Computed values

We ran rSCAN on the (110) PbO2 surface (I4/m) (15.9 Å slab) (remark: doubtful: it includes the strain energy of another functional's geometry) and found that its surface energy is 0.51 J m⁻².
We ran r2SCAN on the (001) surface of IrIn2O6 (P42/mnm) (19.7 Å film) and found that its surface energy is 1.68 J m⁻².
When a neutral Mn vacancy in Cs2TlMnCl6 (Fm-3m) (40-atom cell) is calculated with r2SCAN, the density of states within about 0.4 eV of the Fermi energy is 0.028 states/eV per atom, the spin polarization P close to the Fermi level is 57.68 %, the total spin magnetic moment of the cell is 15 μ_B and the largest local spin magnetic moment μ_spin is 4.410 μ_B.
When LaLuTa2N4O2 (Fmm2) is calculated with r2SCAN, the threshold energy for strong absorption (10 per micrometer) is 2.075 eV, the R at 589 nm is 32.71 %, the optical constant n at 589 nm is 3.597, the extinction coefficient at 589 nm is 0.501, the optical constant n at 193 nm is 2.201 and the extinction coefficient at 193 nm is 1.277.
When 3R-AgNiO2 is calculated with PBEsol+DMFT, the maximum long-time d-shell magnetic moment in the paramagnetic phase is 1.134 μ_B, the largest unscreened (instantaneous) d-shell local moment is 1.559 μ_B and the m*/m_band is 3.534.
We ran WC on CsNa2F3 (Immm) (remark: doubtful: it includes the strain energy of another functional's geometry) and found that its formation energy from the elements is -2.65 eV per atom.
We ran r2SCAN on W_Y^{×} in YWN3 (R3c) (40-atom cell, chemical potentials of the pure elements) and found that its energy of formation is 6.26 eV.
When TiPtSe2Te2 (Cm) is calculated with rev-vdW-DF2 (remark: doubtful: it relaxed to a cell whose proportions differ from the given one's by over 8%), the atomic volume is 23.8 Å^3/atom.
When WFeIr2 (I4/mmm) is calculated with mBEEF, the net magnetic moment μ is 0.66 Bohr magnetons per atom.
We ran r2SCAN on Ge substituting for Si in YSi2 (P6/mmm) (1 in 16) and found that its ΔE_sub is 0.13 eV.
We ran PBEsol on the (100) VCr2Mn surface (I4/mmm) (10.0 Å slab) and found that its surface energy is 3.44 J m⁻².
When a sheet of Sn2GeS3 is calculated with PBE0@PBE, the IP is 5.22 eV.
When the (11-20) surface of CrNbCN (R3m) (7.6 Å film) is calculated with PBEsol, the net magnetic moment μ is 0.06 Bohr magnetons per atom.
We ran HSEsol on a sheet of Nb2W2O11 (R-3m) (1 layer thick) and found that its IP is 10.13 eV.
When Ca4PtAu (C2/c) is calculated with r2SCAN, the unit-cell edge length a is 9.355 Å, the cell parameter along the b axis is 13.48 Å, the c-axis length is 6.688 Å, the volumetric mass density is 5.270 g/cm3, the average nearest-neighbor distance is 2.977 Å and the β (conventional cell) is 124.4 degrees.
When Mo substituting for W in MgWRh6 (P4/mmm) (1 in 4) is calculated with HSE06, the ΔE_sub is 0.22 eV.